Computed values

hybrid DFT (HSE06) gives HfNb3C2N2(010) surface [Cm, No. 8] (slab thickness = 7.7 Å) a density of states within about 0.2 eV of the Fermi level of 0.308 states/eV per atom.

DFT (PBEsol) predicts that the (110) surface of PtNi2CuAl2 [P4mm] (6.2 Å film) (remark: doubtful) has a density of states within about 0.2 eV of the Fermi level of 0.639 states/eV per atom.

DFT (PBEsol) gives NbCo2Cu(110) surface [Fm-3m, No. 225] (slab thickness = 10.2 Å) a density of states within about 0.2 eV of the Fermi level of 0.779 states/eV per atom.

DFT (r2SCAN) predicts that a (001)-oriented film of Pd4Au5 (~12 Å thick ({100} of the parent cubic lattice), outermost Au replaced by Ag) has a density of states within about 0.2 eV of the Fermi level of 0.589 states/eV per atom.

DFT-LDA gives the (110) face of NiB (nickel monoboride) [I4_1/amd, No. 141] (slab thickness = 6.2 Å) a density of states within about 0.2 eV of the Fermi level of 0.461 states/eV per atom.

DFT-LDA predicts that HfTi2Sb(110) surface [Cmcm, No. 63] (slab thickness = 7.6 Å) has a density of states within about 0.2 eV of the Fermi level of 1.405 states/eV per atom.

WC predicts that La3P2S(11-20) surface [P-3m1, No. 164] (slab thickness = 6.3 Å) has a density of states within about 0.2 eV of the Fermi level of 0.463 states/eV per atom.

SOGGA predicts that a (100) film of MoIr8 (about 8 Å thick ({110} on the underlying cubic axes), with Pt for the outermost Ir) has a density of states within about 0.2 eV of the Fermi level of 1.127 states/eV per atom.